First-principles data

With r2SCAN, we obtain for Mg$_3$Zn$_4$Ga$_2$ (space group C2/m) an elastic stiffness C11 of 100 GPa, an elastic stiffness C12 of 36.9 GPa, an elastic stiffness C13 of 62.4 GPa, an elastic stiffness C22 of 143 GPa, an elastic stiffness C23 of 44.6 GPa and an elastic stiffness C33 of 72.0 GPa.

Calculations on Sr$_4$Zn$_2$Ga (space group R-3m) with r2SCAN yield an elastic stiffness C11 of 43.7 GPa, an elastic stiffness C12 of 15.4 GPa, an elastic stiffness C13 of 10.6 GPa, an elastic stiffness C33 of 40.4 GPa, an elastic stiffness C44 of 14.5 GPa and an elastic stiffness C14 of 0.8 GPa.

Calculations on Mg$_2$CdO$_3$ (space group Cc) with r2SCAN yield an elastic stiffness C11 of 191 GPa, an elastic stiffness C12 of 94.3 GPa, an elastic stiffness C13 of 72.3 GPa, an elastic stiffness C22 of 190 GPa, an elastic stiffness C23 of 76.0 GPa and an elastic stiffness C33 of 196 GPa.

With r2SCAN+rVV10, we obtain for NaInBr$_4$ (space group P2$_1$2$_1$2$_1$) an elastic stiffness C11 of 28.1 GPa, an elastic stiffness C12 of 10.5 GPa, an elastic stiffness C13 of 9.5 GPa, an elastic stiffness C22 of 22.8 GPa, an elastic stiffness C23 of 9.5 GPa and an elastic stiffness C33 of 19.4 GPa.

With r2SCAN, we obtain for Sc$_3$Rh$_4$In (space group R-3m) an elastic stiffness C11 of 246 GPa, an elastic stiffness C12 of 112 GPa, an elastic stiffness C13 of 114 GPa, an elastic stiffness C33 of 242 GPa, an elastic stiffness C44 of 74.5 GPa and an elastic stiffness C14 of 3.3 GPa.

With r2SCAN, we obtain for MoCrRuPt (space group Pmmm) an elastic stiffness C44 of 178 GPa, an elastic stiffness C55 of 193 GPa and an elastic stiffness C66 of 153 GPa.

With r2SCAN, we obtain for La$_3$ONSe$_2$ (space group C2/m) an elastic stiffness C44 of 43.6 GPa, an elastic stiffness C55 of 15.5 GPa, an elastic stiffness C66 of 37.7 GPa, an elastic stiffness C15 of 15.8 GPa, an elastic stiffness C25 of 15.6 GPa and an elastic stiffness C35 of 27.6 GPa.

With r2SCAN, we obtain for SrLaPd2As2 (space group P-3m1) an elastic stiffness C11 of 162 GPa, an elastic stiffness C12 of 90.8 GPa, an elastic stiffness C13 of 38.7 GPa, an elastic stiffness C33 of 112 GPa, an elastic stiffness C44 of 32.5 GPa and an elastic stiffness C14 of -4.2 GPa.

With r2SCAN, we obtain for Rh$_4$Zn$_2$InSn (space group P4/mmm) an elastic stiffness C11 of 303 GPa, an elastic stiffness C12 of 117 GPa, an elastic stiffness C13 of 143 GPa, an elastic stiffness C33 of 272 GPa, an elastic stiffness C44 of 93.0 GPa and an elastic stiffness C66 of 65.6 GPa.

Calculations on BiCuW$_2$O$_8$ (space group P-1) with r2SCAN yield an elastic stiffness C44 of 51.9 GPa, an elastic stiffness C55 of 54.3 GPa, an elastic stiffness C66 of 49.4 GPa, an elastic stiffness C14 of 10.6 GPa, an elastic stiffness C15 of 15.5 GPa and an elastic stiffness C16 of -9.0 GPa.

With r2SCAN, we obtain for CaY$_2$Mg$_2$ (space group Cmcm) an elastic stiffness C44 of 5.1 GPa, an elastic stiffness C55 of 33.0 GPa and an elastic stiffness C66 of 33.6 GPa.

With r2SCAN, we obtain for Mn$_2$Fe$_3$Ga$_3$ (space group Pmmm) an elastic stiffness C44 of 102 GPa, an elastic stiffness C55 of 73.3 GPa and an elastic stiffness C66 of 111 GPa.